{"formula": "Au3 cluster adsorbed on clean RuO₂(110)", "case": "most stable three-dimensional or standing geometry", "xc": "PBEsol", "remark": "the slab's magnetism may be an artefact", "shortest Au-Au distance within the cluster [Å]": 2.56, "shortest distance to a surface O atom [Å]": 2.03, "net Bader charge on the cluster [e]": 0.46, "net Hirshfeld spin moment on the cluster [μB]": 0.0, "adhesion energy against the free cluster frozen in this shape (positive if bound) [eV]": 4.16}